Computed values

PbSr<sub>3</sub>S<sub>4</sub> [P4/mmm] was studied in DFT-LDA, where its bulk elastic modulus equals 60 GPa.
Y<sub>2</sub>CuZnSb<sub>2</sub>O<sub>2</sub> [P-4m2] was studied in MACE-MPA-0 (machine-learned potential), where its V/N equals 19.6 Å³ per atom.
ordered Cs<sub>1.5</sub>Li<sub>1.5</sub>P [R-3m] was studied in SCAN+rVV10, where its hole conductivity effective mass (directional harmonic mean) equals 2.126 m_0.
BaO<sub>2</sub> [Immm] was studied in DFT-LDA, where its calculated smallest valence-to-conduction band gap at the same k-point equals 1.847 eV.